First-principles data

At the LAK level, BaCdSn2 (space group Amm2) shows an electronic density of states near the Fermi level (within about 0.2 eV) of 0.400 states/eV per atom and a ⟨vF⟩ of 6.497 10⁵ m/s.